Calculated properties

compound; case; method; remark; anharmonic wavenumber (Morse estimate) [cm-1]
α-cristobalite SiO2(101) with 4.9 single silanols per nm²; band of the O-H stretch of weakly hydrogen-bonded OH bonded to Si (2 modes per cell) at the reacting site after the step O-SiMe3* + HfCl4 → O-HfCl3* + SiMe3Cl (earlier: SiMe3(NMe2) binds at O-H and loses NMe2 as HNMe2), 1.6 nm² cell; r2SCAN+rVV10; "such values missed their lab check in r2SCAN+rVV10; the product may have lower forms; rough for a hydrogen-bonded group"; 3585
β-Si3N4(0001) with 6.0 NH2/nm² and 6.0 NH/nm²; band of the symmetric N-H stretch of hydrogen-bonded NH2 bonded to Hf and Si (one mode per cell) at the reacting site before the step N-HfCl3* + N2H4 → N-HfCl2(NHNH2)* + HCl (earlier: HfCl4 binds at N-H and loses Cl as HCl), cell covering 1.5 square nanometres; r2SCAN+rVV10; "such values missed their lab check in r2SCAN+rVV10; rough for a hydrogen-bonded group"; 3209